{"compound": "gaseous TiPhCl3", "system": "name: trichloro(phenyl)titanium", "method": "G0W0@ωB97X-D3(BJ)//ωB97X-D3(BJ)", "remark": "not checked against measurements", "vertical ionization energy from occupied level 7 (counted from the HOMO, degenerate levels as one) [eV]": 12.7, "vertical ionization energy from occupied level 8 (counted from the HOMO, degenerate levels as one) [eV]": 13.0, "vertical ionization energy from occupied level 9 (counted from the HOMO, degenerate levels as one) [eV]": 13.1, "vertical ionization energy from occupied level 10 (counted from the HOMO, degenerate levels as one) [eV]": 13.4, "vertical ionization energy from occupied level 11 (counted from the HOMO, degenerate levels as one) [eV]": 14.0, "vertical ionization energy from occupied level 12 (counted from the HOMO, degenerate levels as one) [eV]": 15.0}
{"compound": "gaseous GeCl2(py)", "system": "name: dichloro(pyridine)germanium", "method": "G0W0@ωB97X-D3(BJ)//ωB97X-D3(BJ)", "vertical ionization energy from occupied level 7 (counted from the HOMO, degenerate levels as one) [eV]": 11.6, "vertical ionization energy from occupied level 8 (counted from the HOMO, degenerate levels as one) [eV]": 12.2, "vertical ionization energy from occupied level 9 (counted from the HOMO, degenerate levels as one) [eV]": 12.5, "vertical ionization energy from occupied level 10 (counted from the HOMO, degenerate levels as one) [eV]": 14.2, "vertical ionization energy from occupied level 11 (counted from the HOMO, degenerate levels as one) [eV]": 15.0, "vertical ionization energy from occupied level 12 (counted from the HOMO, degenerate levels as one) [eV]": 16.0}
{"compound": "gaseous Ir(allyl)(CO)3", "system": "name: (allyl)tricarbonyliridium", "method": "G0W0@ωB97X-D3(BJ)//ωB97X-D3(BJ)", "remark": "not checked against measurements", "vertical ionization energy from occupied level 7 (counted from the HOMO, degenerate levels as one) [eV]": 13.3, "vertical ionization energy from occupied level 8 (counted from the HOMO, degenerate levels as one) [eV]": 14.3, "vertical ionization energy from occupied level 9 (counted from the HOMO, degenerate levels as one) [eV]": 14.9, "vertical ionization energy from occupied level 10 (counted from the HOMO, degenerate levels as one) [eV]": 15.7, "vertical ionization energy from occupied level 11 (counted from the HOMO, degenerate levels as one) [eV]": 15.9, "vertical ionization energy from occupied level 12 (counted from the HOMO, degenerate levels as one) [eV]": 16.1}
{"compound": "gaseous Mg(OEt)", "system": "name: ethoxomagnesium", "method": "G0W0@ωB97X-D3(BJ)//ωB97X-D3(BJ)", "remark": "not checked against measurements", "vertical ionization energy from occupied level 7 (counted from the HOMO, degenerate levels as one) [eV]": 15.2, "vertical ionization energy from occupied level 8 (counted from the HOMO, degenerate levels as one) [eV]": 15.5, "vertical ionization energy from occupied level 9 (counted from the HOMO, degenerate levels as one) [eV]": 19.6, "vertical ionization energy from occupied level 10 (counted from the HOMO, degenerate levels as one) [eV]": 23.3, "vertical ionization energy from occupied level 11 (counted from the HOMO, degenerate levels as one) [eV]": 29.1}